Computed values

InMgAsSe in R3m / SOGGA / atomic volume: 27.2 Å^3/atom